When Al2MnTi [P4/mmm] is calculated with LDA, the density of states within about 0.4 eV of the Fermi level is 0.755 states/eV per atom, the spin polarisation near the Fermi level is -17.33 % and the largest spin moment on one atom is 2.523 μB.
When TiHf2Sc6Mg3 [Cmmm] is calculated with BEEF-vdW, the density of states within about 0.4 eV of the Fermi level is 1.144 states/eV per atom and the highest zone-centre vibration of the computed cell is 240.7 cm⁻¹.
When ZrSn3S7Te [P3m1] is calculated with rVV10, the density of states within about 0.4 eV of the Fermi level is 0.172 states/eV per atom.
We ran PBEsol on Mn3InC [Pm-3m] and found that its density of states within about 0.4 eV of the Fermi level is 0.935 states/eV per atom, its spin polarisation near the Fermi level is -29.70 % and its largest spin moment on one atom is 1.350 μB.
We ran GAM on Al9NbTaW [Fmm2] and found that its density of states within about 0.4 eV of the Fermi level is 0.326 states/eV per atom.
When Al8CoFeTi2 [I4/mmm] is calculated with PBEsol, the density of states within about 0.4 eV of the Fermi level is 0.470 states/eV per atom, the spin polarisation near the Fermi level is 9.97 %, the shear modulus (Hill average) is 60.06 GPa, the Young's modulus (Hill average) is 154.9 GPa, the elastic constant C11 is 175.9 GPa and the elastic constant C12 is 108.1 GPa.
We ran LDA on L12 Ir3Ti and found that its density of states within about 0.4 eV of the Fermi level is 0.670 states/eV per atom.
When Ge2Se [P21/m] is calculated with LDA, the density of states within about 0.4 eV of the Fermi level is 0.115 states/eV per atom.
We ran r2SCAN on Ni3Pd2CoAs3 [Amm2] and found that its density of states within about 0.4 eV of the Fermi level is 0.480 states/eV per atom, its highest zone-centre vibration of the computed cell is 272.8 cm⁻¹ and its energy of mixing from CoNiAs and PdNiAs in the P-62m structure is -3.098 meV/atom.
When WMoNi2Ge4Si4 [C222] is calculated with LAK, the density of states within about 0.4 eV of the Fermi level is 0.630 states/eV per atom.
When Mo4CaBaO8 [Amm2] (under uniaxial strain of +3.6% in the [001] direction) is calculated with MS-B86bl, the density of states within about 0.4 eV of the Fermi level is 0.307 states/eV per atom.
We ran rVV10 on NbWS2Se2 [Cm] and found that its density of states within about 0.4 eV of the Fermi level is 0.418 states/eV per atom.